DFT results

## the reaction MoOCl* → MoCl* + O* on Mo(111)
rev-vdW-DF2 results
Mo–O distance in the transition state, breaking bond: 2.95 Å
ν‡ (magnitude of the imaginary frequency, fixed slab): 102 cm⁻¹
net adsorbate charge at the transition state from Bader analysis: -1.41 e
zero-point energy correction to the forward activation energy: -0.03 eV

## the reaction Mo(OH)* → Mo* + OH* on Mo/N-terminated β-Mo2N(001)
rev-vdW-DF2 results
Mo–O distance in the transition state, breaking bond: 2.94 Å
ν‡ (magnitude of the imaginary frequency, fixed slab): 142 cm⁻¹
net adsorbate charge at the transition state from Bader analysis: -0.57 e
zero-point energy correction to the forward activation energy: 0.01 eV

## elementary step MoO2* → MoO* + O* on Si-terminated MoSi2(10-11) (hexagonal phase)
rev-vdW-DF2 results
Mo–O distance in the transition state, breaking bond: 2.67 Å
ν‡ (magnitude of the imaginary frequency, fixed slab): 29 cm⁻¹
net adsorbate charge at the transition state from Bader analysis: -2.31 e
zero-point energy correction to the forward activation energy: -0.02 eV

## dissociation of adsorbed MoO2Cl into MoOCl* and O* on Si-terminated Mo3Si(110)
rev-vdW-DF2 results
remark: the barrier may be far too high, as the path may not begin at the reactant's lowest pose
Mo–O distance in the transition state, breaking bond: 2.42 Å
ν‡ (magnitude of the imaginary frequency, fixed slab): 157 cm⁻¹
net adsorbate charge at the transition state from Bader analysis: -2.31 e
zero-point energy correction to the forward activation energy: -0.03 eV